Simulation summary

Crystal; Space group; Theory; Rigidity modulus [GPa]; Young's modulus [GPa]; Poisson's ratio σ; Density [g/cc]; Hydrostatic bulk modulus [GPa]; A^U
ZrTi2NiPd3As4; Pm, no. 6; r2SCAN; 58.6; 154; 0.32; 7.82; 138; 0.18
Sc3CuO; Pm-3m, no. 221; r2SCAN; 74.2; 182; 0.23; 4.41; 111; 0.00
SrPdAu2; R-3m, no. 166; r2SCAN; 33.7; 90.5; 0.34; 11.6; 96.6; 0.18
Cu2As; P4/nmm, no. 129; r2SCAN; 31.8; 87.7; 0.38; 8.00; 118; 0.39